Simulation summary

Calculations on bromine on the tellurium site in ordered ZnTe$_{0.5}$Se$_{0.5}$ (space group #160) with a hydrogen-like model (on r2SCAN's band mass) (remark: a hydrogen-like estimate) yield an E$_{C}$ − E$_{D}$ (HSE06) of 0.02 eV and a deepest defect level from the nearest band edge (HSE06) of 0.02 eV. With r²SCAN, we obtain for a (10$\bar{1}$2)-oriented PbZr$_{2}$N surface (space group #194) an E$_{vac}$ − E$_{F}$ of 3.54 eV.